Simulation summary

| compound | case | functional | remark | result |
|---|---|---|---|---|
| surface reaction Ni(PF$_3$)$_4$_ads → Ni(PF$_3$)$_3$_ads + PF$_3$_ads at the Ni/Si-terminated (111) surface of NiSi | - | rev-vdW-DF2 | this method missed its lab check | activation barrier from the adsorbed reactant 0.93 eV; energy of the transition state relative to the gas-phase reactant 0.40 eV |
| SiF$_3$* → SiF$_2$* + F* step on the Si-terminated RhSi(011) slab (MnP prototype, axes b < a < c) | - | RPBE//rev-vdW-DF2 | - | activation barrier from the adsorbed reactant 0.18 eV |
| the reaction CH3N(CH)CH3* → CH3N(C)CH3* + H* on W(110) | - | r2SCAN+rVV10//rev-vdW-DF2 | the same calculation in rev-vdW-DF2 missed its lab check | activation barrier from the adsorbed reactant 0.40 eV |
| dissociation of adsorbed SiF$_3$N(CH$_3$)$_2$ into SiF$_2$N(CH$_3$)$_2$* and F* on Si-terminated CoSi$_2$(111) | - | r2SCAN+rVV10//rev-vdW-DF2 | the same calculation in rev-vdW-DF2 missed its lab check; the saddle is mainly another motion than the bond's breaking | activation barrier from the adsorbed reactant 0.41 eV; energy of the transition state relative to the gas-phase reactant -0.21 eV |
| CH* → C* + H* on Mo(110) | - | RPBE//rev-vdW-DF2 | - | activation barrier from the adsorbed reactant 1.24 eV |
| loss of N(CH$_3$)$_3$ from surface-bound AlH$_2$(N(CH$_3$)$_3$), giving AlH$_2$* + N(CH$_3$)$_3$*, on Al/Ni-terminated NiAl(110) | - | r2SCAN+rVV10//rev-vdW-DF2 | the same calculation in rev-vdW-DF2 missed its lab check | activation barrier from the adsorbed reactant 0.81 eV |
| the reaction CH3C(CH2)C(CH3)CH3* → dmbd* + H* on Ru/Si-terminated CsCl-type RuSi(110) | dmbd: 2,3-dimethylbutadiene | rev-vdW-DF2 | this method missed its lab check | activation barrier from the adsorbed reactant 0.72 eV |
| decomposition CH$_3$NCH* → CH$_2$NCH* + H* over Si-terminated IrSi(011), indexed with b < a < c | - | optB88-vdW//rev-vdW-DF2 | the same calculation in rev-vdW-DF2 missed its lab check | activation barrier from the adsorbed reactant 1.31 eV |
| reaction H2* → 2 H* on Ru(0001) precovered with 2.9 tmm per nm² | 1.02 nm² cell, tmm: trimethylenemethane | optB88-vdW//rev-vdW-DF2 | the same calculation in rev-vdW-DF2 missed its lab check on clean surfaces' barriers; an adsorbed state may be short-lived | activation barrier from the adsorbed reactant 0.07 eV |
| dissociation of adsorbed Rh(CH$_2$CHCH$_2$)$_3$ into adsorbed Rh(CH$_2$CHCH$_2$)$_2$(CH$_2$CHCH) and H on Rh(111) | - | rev-vdW-DF2 | this method missed its lab check; it probably has a faster way to split | activation barrier from the adsorbed reactant 0.60 eV; energy of the transition state relative to the gas-phase reactant -0.69 eV |
| decomposition Pt(CH$_3$)$_2$* → Pt(CH$_2$)(CH$_3$)* + H* over Si-terminated PtSi(011), indexed with b < a < c | - | rev-vdW-DF2 | this method missed its lab check; a pose with a barely broken bond is lower | activation barrier from the adsorbed reactant 1.53 eV |
| cyclo[C(CH$_3$)CH$_2$CH$_2$CH$_2$CH]_ads → cyclo[C(CH$_3$)CH$_2$CH$_2$CHCH]_ads + H_ads at the iridium (111) surface | - | RPBE//rev-vdW-DF2 | the reactant is unbound in this method, so this means little | activation barrier from the adsorbed reactant 0.55 eV |
| the reaction SiH3SiH2SiH2* → SiH3SiH2* + SiH2* on Si-terminated Mo3Si(110) | - | optB88-vdW//rev-vdW-DF2 | the same calculation in rev-vdW-DF2 missed its lab check; an adsorbate has partly split; further bonds break past the saddle | activation barrier from the adsorbed reactant 0.47 eV |
| dissociation of adsorbed AlH into adsorbed Al and H on Cu(111) | - | optB88-vdW//rev-vdW-DF2 | the same calculation in rev-vdW-DF2 missed its lab check | activation barrier from the adsorbed reactant 0.60 eV |
| the reaction CH2NH2* → CH2* + NH2* on N-terminated ε-TaN(10-11) | - | rev-vdW-DF2 | this method missed its lab check | activation barrier from the adsorbed reactant 1.02 eV |
| cleavage of hydrogen from surface-bound SiHF$_3$, with SiF$_3$ and H both staying adsorbed, on C54-TiSi$_2$(111) terminated by silicon | - | rev-vdW-DF2 | this method missed its lab check; a pose with a barely broken bond is lower; DFT didn't follow the whole path | activation barrier from the adsorbed reactant 0.22 eV |
| the reaction CH3CCH3* → CH3CCH2* + H* on N/Ti-terminated TiN(100) | - | rev-vdW-DF2 | this method missed its lab check | activation barrier from the adsorbed reactant 1.14 eV |
| surface reaction CH$_2$N_ads → HCN_ads + H_ads on tetragonal MoSi$_2$(110) terminated by both Mo and Si atoms | - | optB88-vdW//rev-vdW-DF2 | the same calculation in rev-vdW-DF2 missed its lab check | activation barrier from the adsorbed reactant 1.09 eV |
| the reaction CH3NH2* → CH2NH2* + H* on Mo/N-terminated β-Mo2N(001) | - | rev-vdW-DF2 | this method missed its lab check | activation barrier from the adsorbed reactant 0.83 eV; energy of the transition state relative to the gas-phase reactant -0.65 eV |
| the reaction Co(iPr-amd)* → Co* + iPr-amd* on Co/Si-terminated CoSi(100) | iPr-amd: N,N'-diisopropylacetamidinate | RPBE//rev-vdW-DF2 | DFT didn't follow the whole path | activation barrier from the adsorbed reactant 1.19 eV |
| the reaction Al(CH3)(Cp)* → Al(CH3)* + (Cp)* on Al-terminated Al3Ti(110) | - | RPBE//rev-vdW-DF2 | - | activation barrier from the adsorbed reactant 0.22 eV |
| dissociation of adsorbed CH$_3$NCH into CH$_2$NCH* and H* on Si-terminated TaSi$_2$(10$\bar{1}$2) | - | r2SCAN+rVV10//rev-vdW-DF2 | the same calculation in rev-vdW-DF2 missed its lab check | activation barrier from the adsorbed reactant 1.34 eV |
| CH$_2$CHCH* decomposition to C$_2$H$_2$* + CH$_2$* on an Ni-terminated δ-Ni$_2$Si(100) slab with axes labelled so that b < a < c | - | RPBE//rev-vdW-DF2 | the surface itself rearranges | activation barrier from the adsorbed reactant 1.30 eV |
| SiCl* dissociation to Cl* + Si* over Si-terminated NiSi$_2$(111) | - | optB88-vdW//rev-vdW-DF2 | the same calculation in rev-vdW-DF2 missed its lab check; the barrier may be too low, as DFT didn't follow the whole path | activation barrier from the adsorbed reactant 0.35 eV |